Computed values

C (Fd-3m, cubic), substitutional fluorine atom, charge state +1 | HSE06 (partly with r2SCAN force constants) + T-matrix (remark: not checked against measurements; from a small supercell, whose images affect the defect strongly) | lowest resonance frequency of phonon scattering from scattering phase shifts, sharp and broad resonances alike 8.5 THz
4H-SiC, nickel substituting for silicon, 4H polytype, hexagonal silicon site, q = -1, 3 unpaired spins | HSE06 (partly with r2SCAN force constants) + T-matrix (remark: not checked against measurements; the defect's scattering is probably a little low; a charged defect's resonance can depend on the cell's size; leaves out scattering by the defect's spin or reorientation; from a small supercell, whose images affect the defect strongly) | lowest resonance frequency of phonon scattering from scattering phase shifts, sharp and broad resonances alike 6.3 THz
GaInZnO4 (R3m, rhombohedral), niobium substituting for indium, ordered structure, +2 charge state | r2SCAN + T-matrix (remark: not checked against measurements; the defect's scattering is probably a little low; a charged defect's resonance can depend on the cell's size; the change in the bonds probably reaches beyond the atoms calculated; the real, disordered material conducts heat much less well) | lowest resonance frequency of phonon scattering from scattering phase shifts, sharp and broad resonances alike 2.0 THz
β-Si3N4, bismuth substituting for silicon, q = -1, Bi displaced from the lattice site on relaxation, similar to a vacancy–interstitial complex | PBEsol (partly with r2SCAN force constants) + T-matrix (remark: not checked against measurements; the defect's scattering is probably a little low; a charged defect's resonance can depend on the cell's size; this method makes the pure crystal's conductivity far too high) | lowest resonance frequency of phonon scattering from scattering phase shifts, sharp and broad resonances alike 2.3 THz
Si, substitutional gadolinium atom, net charge +1, off-centre Gd in the optimised geometry | HSE06 (partly with r2SCAN force constants) + T-matrix (remark: not checked against measurements; from a small supercell, whose images affect the defect strongly) | lowest resonance frequency of phonon scattering from scattering phase shifts, sharp and broad resonances alike 1.4 THz
wurtzite AlN (P63mc), H on N's site, neutral, H relaxed off the site, like an interstitial beside a vacancy | r2SCAN + T-matrix (remark: not checked against measurements) | lowest resonance frequency of phonon scattering from scattering phase shifts, sharp and broad resonances alike 4.8 THz